Calculated properties

Task: estimate the ωB97M-V//r2SCAN+rVV10 result for the reaction O-H* + Hf(NEtMe)4 → O-Hf(NEtMe)3* + HNEtMe (Hf(NEtMe)4 = tetrakis(ethylmethylamido)hafnium) on hydroxylated m-ZrO<sub>2</sub>(-111) slab carrying 4.5 bridging OH per nm² (A = 1.33 nm² per cell) (remark: r2SCAN+rVV10 missed its lab check on barriers; includes a rearrangement of the surface).
Answer: activation barrier (from the adsorbed state) 0.38 eV

Task: estimate the PBE0-D3(BJ)//ωB97X-D3(BJ) result for the GaH<sub>2</sub> + rearranged NiPr<sub>2</sub>⁺ + 2e⁻ channel in the electron ionization of gas-phase GaH<sub>2</sub>(NiPr<sub>2</sub>) (remark: not checked against measurements).
Answer: thermochemical threshold energy at 0 K 8.39 eV